Calculated properties

The reaction Si-H* + SiCl4 → Si-Cl* + SiHCl3 on H-passivated Si(110) with a single H bonded to every outermost Si atom (surface cell area 1.25 nm²) was studied in r2SCAN+rVV10, where its product-state length of the newly formed Si–Cl bond equals 2.09 Å. The etch step (*O)3SiF + HCl(g) → (*O)2SiClF + *OH (HCl breaking the Si-O back bond) on amorphous SiO₂ surface with 4.1 OH nm⁻² (four-coordinate silicon site, initial bond distances 1.58 Å to fluorine and 1.60, 1.61 and 1.63 Å to oxygen, 1.45 nm² cell) was studied in r2SCAN+rVV10 (remark: one patch of a glass that a learned potential made; one site of one small amorphous model; the reference surface relaxed to a lower form; the surface is metastable, as it has a lower form), where its Si-Cl distance of the newly formed bond in the product equals 2.02 Å and its O-H distance of the newly formed bond in the product equals 0.97 Å.